Computed values

DFT-HSE06 run on In3Ga2N5 in I-4m2, O substituting for N (next to 4 Ga), 1 in 25 (remark: doubtful: it includes the strain energy of another functional's geometry) finished: substitutional energy = -1.91 eV
DFT-r2SCAN run on chalcopyrite CdSiAs2 in I-42d, Nb incorporated on the Cd sublattice (NbCd), substitution level 1/10 finished: substitutional energy = 1.93 eV
DFT-HSE06 run on La8P3NS3 in R-3m, Te incorporated on the S sublattice (TeS), substitution level 1/6 finished: substitutional energy = 1.56 eV
SevenNet-l3i5+D3(BJ) (machine-learned potential) run on AgBC4N4 in P-43m, As incorporated on the C sublattice (AsC), substitution level 1/16 finished: substitutional energy = 3.25 eV
DFT-HSE06 run on GaTaHfC in P-3m1, Ge incorporated on the Ga sublattice (GeGa), substitution level 1/8 finished: substitutional energy = -0.04 eV
DFT-PBEsol run on NiRh2MgC in P4/mmm, Ru incorporated on the Rh sublattice (RuRh), substitution level 1/12 finished: substitutional energy = 0.72 eV
DFT (LDA) run on ZrFeMnSi2 in I-4m2, Mo incorporated on the Zr sublattice (MoZr), substitution level 1/5 (remark: doubtful: it includes the strain energy of another functional's geometry) finished: substitutional energy = 2.77 eV
DFT-r2SCAN run on β-HgS, Ti incorporated on the Hg sublattice (TiHg), substitution level 1/27 finished: substitutional energy = -2.18 eV
DFT-r2SCAN run on TaZrTiSe6, Cd incorporated on the Ti sublattice (CdTi) in a sheet, substitution level 1/4 finished: substitutional energy = 2.78 eV
r2SCAN+SOC run on PdHfTe4 in P-3m1, I incorporated on the Te sublattice (ITe) (next to 3 Pd), substitution level 1/16 (remark: doubtful: it includes the strain energy of another functional's geometry) finished: substitutional energy = 0.15 eV
DFT-r2SCAN run on SnGe3SeTe3 in Cm, Bi incorporated on the Ge sublattice (BiGe) (site 3 of 3), substitution level 1/18 (remark: doubtful) finished: substitutional energy = 0.27 eV
MS0 run on PbMgBr4 in P2/m, Sb incorporated on the Pb sublattice (SbPb), substitution level 1/4 (remark: doubtful: it includes the strain energy of another functional's geometry) finished: substitutional energy = 2.42 eV
MACE-MPA-0 (machine-learned potential) run on SnTi4SiN2 in P-6m2, B incorporated on the N sublattice (BN), substitution level 1/8 finished: substitutional energy = 2.32 eV
SG4 run on In3Sc2YTe6 in C2/m, Sb incorporated on the Te sublattice (SbTe) (site 1 of 2), substitution level 1/18 finished: substitutional energy = 0.81 eV
DFT (LDA) run on Zn2SiO4 in I-42d, Se incorporated on the Si sublattice (SeSi), substitution level 1/6 (remark: doubtful: it includes the strain energy of another functional's geometry) finished: substitutional energy = 8.34 eV
DFT-PBEsol run on LaMgNO in Pca21, Sb incorporated on the Mg sublattice (SbMg), substitution level 1/8 (remark: doubtful) finished: substitutional energy = 4.41 eV
DFT-PBEsol run on AgAuS2 in P-1, Cu substituting for Ag, 1 in 9 finished: substitutional energy = 0.01 eV
OFR2 run on L12 NbRu3 in Pm-3m, Ir substituting for Nb, 1 in 8 (remark: doubtful: it includes the strain energy of another functional's geometry) finished: substitutional energy = 0.90 eV
DFT-PBEsol run on ilmenite-type ZnTiO3 in R-3, Hg substituting for Zn, 1 in 8 finished: substitutional energy = 2.93 eV
PET-OMat-S+D3(BJ) (machine-learned potential) run on In5AlP4Sb2 in P1, Ge substituting for In (site 1 of 5), 1 in 20 finished: substitutional energy = 0.05 eV
PET-OMat-S (machine-learned potential) run on NiMgSi in I4/mmm, Al incorporated on the Si sublattice (AlSi), substitution level 1/10 finished: substitutional energy = 0.63 eV
PET-OMat-S (machine-learned potential) run on Cu2YMg in Fm-3m, Ti incorporated on the Y sublattice (TiY), substitution level 1/8 finished: substitutional energy = 0.36 eV
DFT-PBEsol run on SnGa3Co4 in R-3m, Si incorporated on the Sn sublattice (SiSn), substitution level 1/4 finished: substitutional energy = -1.41 eV
r2SCAN+rVV10 run on C15 Co2Zr, Y incorporated on the Zr sublattice (YZr), substitution level 1/8 finished: substitutional energy = 0.72 eV
DFT-HSE06 run on Zr2BiNaO6 in R3, S incorporated on the O sublattice (SO) (4-fold site), substitution level 1/18 finished: substitutional energy = 2.76 eV
DFT-PBEsol run on alpha-V2O5, Ir incorporated on the vanadium sublattice (Ir_V), substitution level 1/8 finished: substitutional energy = 6.70 eV
SevenNet-l3i5 (machine-learned potential) run on BiScMg2O6 in R3, Y incorporated on the Sc sublattice (YSc), substitution level 1/7 finished: substitutional energy = 0.17 eV
PET-OMat-S (machine-learned potential) run on Ga4Pd6Y in P-6m2, Hg incorporated on the Ga sublattice (HgGa) (9-fold site), substitution level 1/12 finished: substitutional energy = 2.00 eV
DFT-HSE06 run on Mg2SiO4 in P-3m1, Ru incorporated on the Mg sublattice (RuMg) (site 1 of 2), substitution level 1/8 finished: substitutional energy = 5.44 eV
r2SCAN+SOC run on Y8BTe4Se3 in R-3m, I incorporated on the Te sublattice (ITe) (site 1 of 2), substitution level 1/8 (remark: doubtful: it includes the strain energy of another functional's geometry) finished: substitutional energy = 0.56 eV
DFT (LDA) run on Ti4As3 in I-43d, Zn incorporated on the As sublattice (ZnAs), substitution level 1/12 (remark: doubtful: it includes the strain energy of another functional's geometry) finished: substitutional energy = 1.67 eV
DFT-PBEsol run on In3Pt12Ta in P4/mmm, Ge incorporated on the In sublattice (GeIn) (site 1 of 2), substitution level 1/6 finished: substitutional energy = 0.38 eV